First-principles data

ωB97M-V//r2SCAN+rVV10 run on MnCl2(10-14), reaction Mn* + Cl* + H2O(g) → Mn(OH)* + HCl(g) at a top Mn atom (originally bonded to 5 Cl), 1.58 nm² cell (remark: not checked against measurements) finished: ΔE of ligand uptake = 0.35 eV
ωB97M-V//r2SCAN+rVV10 run on F/NH-terminated β-Si₃N₄(0001) (6.0 F/nm², 6.0 NH/nm²), reaction Si* + F* + Hdmae(g) → Si(dmae)* + HF(g) (dmae = 2-dimethylaminoethoxide) at a top Si atom (originally bonded to 3 N and 1 F), A = 1.50 nm² per surface cell (remark: not checked against measurements) finished: ΔE of ligand uptake = 0.01 eV
r2SCAN+rVV10 run on fluorinated α-Al₂O₃(0001) with 10.2 F/nm², reaction Al* + F* + HCl(g) → AlCl* + HF(g) at a top Al atom (originally bonded to 3 F and 3 O), 1.37 nm² cell of a rebuilt version of the surface (remark: not checked against measurements; the surface has many rebuilt forms, and lower ones may exist) finished: ΔE of ligand uptake = 0.02 eV
ωB97M-V//r2SCAN+rVV10 run on fluorinated (1̄11) surface of monoclinic HfO₂ with 18.3 F atoms per nm², reaction Hf* + F* + Hdmae(g) → Hf(dmae)* + HF(g) (dmae = 2-dimethylaminoethoxide) at a top Hf atom (originally bonded to 6 F; already out on the surface, 6.3 Å from its lattice site), 1.31 nm² cell of a rebuilt version of the surface (remark: not checked against measurements; the surface has many rebuilt forms, and lower ones may exist; the surface is metastable, as it has a lower form) finished: ΔE of ligand uptake = -0.88 eV
rev-vdW-DF2//r2SCAN+rVV10 run on fluorine-terminated bixbyite-type In₂O₃(111) with a F surface density of 3.4 nm⁻², reaction In(dmae)2* + F* + Hdmae(g) → In(dmae)3* + HF(g) (dmae = 2-dimethylaminoethoxide) at a top In atom (originally bonded to 3 O and 3 F), A = 1.78 nm² per surface cell (remark: not checked against measurements; a state may be metastable; crowded by its periodic images) finished: ΔE of ligand uptake = 0.12 eV
rev-vdW-DF2//r2SCAN+rVV10 run on β-ZrF4(100) with one added ZrF4 unit, reaction Zr(THF)* + THF(g) → Zr(THF)2* at the added Zr atom (originally bonded to 6 F), 1.54 nm² cell (remark: not checked against measurements; a state may be metastable) finished: ΔE of ligand uptake = -1.15 eV
RPBE//r2SCAN+rVV10 run on fluorinated β-Ga2O3(010), with 11.6 F per nm², reaction Ga* + F* + CF3COOH(g) → Ga(CF3COO)* + HF(g) at a top Ga atom (originally bonded to 3 F and 2 O), 1.37 nm² cell (remark: not checked against measurements; the surface is metastable, as it has a lower form) finished: ΔE of ligand uptake = -0.36 eV
ωB97M-V//r2SCAN+rVV10 run on GaF₃ in the amorphous phase, reaction Ga(HCOO)* + F* + HCOOH(g) → Ga(HCOO)2* + HF(g) at a top Ga atom (originally bonded to 5 F), A = 1.39 nm² per surface cell (remark: not checked against measurements; one site of one small amorphous model) finished: ΔE of ligand uptake = -0.28 eV
HSE06-D3(BJ)//r2SCAN+rVV10 run on HfF₄(100) with a single extra HfF₄ formula unit, reaction Hf* + F* + Si(CH3)3(OCH3)(g) → Hf(OCH3)* + SiF(CH3)3(g) at the added Hf atom (originally bonded to 6 F), A = 1.52 nm² per surface cell (remark: not checked against measurements) finished: ΔE of ligand uptake = -0.39 eV
rev-vdW-DF2//r2SCAN+rVV10 run on (111) surface of CdF₂, reaction CdBr* + F* + HBr(g) → CdBr2* + HF(g) at a top Cd atom (originally bonded to 7 F), A = 1.50 nm² per surface cell (remark: not checked against measurements) finished: ΔE of ligand uptake = -0.91 eV
r2SCAN+rVV10 run on α-AlF3(01-12) at its sixfold site, reaction Al(acnac)* + F* + Hacnac(g) → Al(acnac)2* + HF(g) (acnac = 4-iminopent-2-en-2-olate) at a top Al atom (originally bonded to 6 F), 1.92 nm² cell (remark: not checked against measurements; a state may be metastable) finished: ΔE of ligand uptake = 0.03 eV
RPBE//r2SCAN+rVV10 run on CoCl2(10-14) with one added CoCl2 unit, reaction Co* + THF(g) → Co(THF)* at the added Co atom (originally bonded to 4 Cl), 1.49 nm² cell (remark: not checked against measurements; its electronic state is in doubt) finished: ΔE of ligand uptake = -0.38 eV